crystal	case	theory	remark	result
methylated amorphous SiO2 as a model for SiOCH, with 2.8 Si–CH3 nm⁻² and 1.4 OH nm⁻²	(2,4-dimethylpentadienyl)(ethylcyclopentadienyl)ruthenium adsorbed, 1.45 nm² periodic slab model	r2SCAN+rVV10	one patch of a glass that a learned potential made; the slab may have a lower form	Δμ_z of the cell on adsorption, with z along the outward normal and positive meaning positive end outward 0.27 e Å; shift in the adsorption energy due to zero-point vibrations 0.05 eV; entropy of adsorption in the harmonic approximation at 250 °C and 1 bar -197 J/(mol K)
β-Si3N4(0001) with 6.0 Si-H and 6.0 NH per nm²	RuO4 adsorbed, 1.50 nm² cell	r2SCAN+rVV10	an electron probably moves on adsorption	Δμ_z of the cell on adsorption, with z along the outward normal and positive meaning positive end outward -0.31 e Å; shift in the adsorption energy due to zero-point vibrations 0.00 eV; entropy of adsorption in the harmonic approximation at 250 °C and 1 bar -136 J/(mol K)
AlN(0001) with every outermost Al atom capped, 75% by NH2 and 25% by NH3	tricarbonyl(1,3-cyclohexadiene)ruthenium adsorbed, 1.00 nm² periodic slab model	r2SCAN+rVV10	the polar slab has an unscreened field	Δμ_z of the cell on adsorption, with z along the outward normal and positive meaning positive end outward -0.19 e Å; shift in the adsorption energy due to zero-point vibrations 0.01 eV; entropy of adsorption in the harmonic approximation at 250 °C and 1 bar -188 J/(mol K)
W (110), bare	(diethylamino)trimethylsilane adsorbed, 1.13 nm² periodic slab model	r2SCAN+rVV10	-	Δμ_z of the cell on adsorption, with z along the outward normal and positive meaning positive end outward 0.96 e Å; ΔWF upon adsorption -1.54 eV; shift in the adsorption energy due to zero-point vibrations -0.04 eV; entropy of adsorption in the harmonic approximation at 250 °C and 1 bar -210 J/(mol K)
a-TiO2 slab with 4.1 surface OH per nm²	trimethoxy(propyl)silane adsorbed, 1.46 nm² periodic slab model	r2SCAN+rVV10	one patch of a glass that a learned potential made	Δμ_z of the cell on adsorption, with z along the outward normal and positive meaning positive end outward 0.56 e Å; shift in the adsorption energy due to zero-point vibrations 0.07 eV; entropy of adsorption in the harmonic approximation at 250 °C and 1 bar -238 J/(mol K)
bare TiN(100) surface	WF6 adsorbed, 1.16 nm² periodic slab model	r2SCAN+rVV10	-	Δμ_z of the cell on adsorption, with z along the outward normal and positive meaning positive end outward -1.33 e Å; ΔWF upon adsorption 2.04 eV; shift in the adsorption energy due to zero-point vibrations 0.03 eV; entropy of adsorption in the harmonic approximation at 250 °C and 1 bar -194 J/(mol K)
native copper oxide modeled as Cu2O(100) with 5.6 bridging OH nm⁻²	tetrakis(dimethylamido)zirconium adsorbed, 1.43 nm² periodic slab model	r2SCAN+rVV10	includes a rearrangement of the surface	Δμ_z of the cell on adsorption, with z along the outward normal and positive meaning positive end outward 0.21 e Å; shift in the adsorption energy due to zero-point vibrations 0.12 eV; entropy of adsorption in the harmonic approximation at 250 °C and 1 bar -292 J/(mol K)
a-Ta2O5 slab with 4.7 surface OH per nm²	(2,4-dimethylpentadienyl)(ethylcyclopentadienyl)ruthenium adsorbed, 1.27 nm² periodic slab model	r2SCAN+rVV10	one patch of a glass that a learned potential made; the slab has a lower form	Δμ_z of the cell on adsorption, with z along the outward normal and positive meaning positive end outward 0.19 e Å; shift in the adsorption energy due to zero-point vibrations 0.05 eV; entropy of adsorption in the harmonic approximation at 250 °C and 1 bar -208 J/(mol K)